First-principles data

Cs2AuSb (Cmcm) / r2SCAN / crystal density: 5.66 g/cm³ / signed distance to the hull of all other phases (positive above): -41 meV per atom